First-principles data

crystal; symmetry; case; theory; minimum optical phonon frequency ω_min at the Γ point (imaginary modes negative) [cm-1]
tetragonal Fe₅SiAs; P4/mmm, no. 123; -2% biaxial strain in the (001) plane; PBEsol; 117.6